{"formula": "Ti4NbRu5 intermetallic", "sg": "P4/mmm", "case": "(110) facet, 6.5 Å slab", "xc": "GGA-PBEsol", "electronic DOS in a window of about ±0.2 eV centered on the Fermi energy [states/eV per atom]": 0.793}
{"formula": "MgAu6Zn5 intermetallic", "sg": "Immm", "case": "(001) facet, 6.6 Å slab", "xc": "HISS", "electronic DOS in a window of about ±0.2 eV centered on the Fermi energy [states/eV per atom]": 0.331}
{"formula": "Mg3Y3Ir2Au intermetallic", "sg": "P-62m", "case": "(10-10) facet, 12.7 Å slab", "xc": "HSE", "electronic DOS in a window of about ±0.2 eV centered on the Fermi energy [states/eV per atom]": 0.502}
{"formula": "Co2AsTe2", "sg": "P63/mmc", "case": "freestanding sheet, 4 monolayers", "xc": "r2SCAN+rVV10", "electronic DOS in a window of about ±0.2 eV centered on the Fermi energy [states/eV per atom]": 0.460}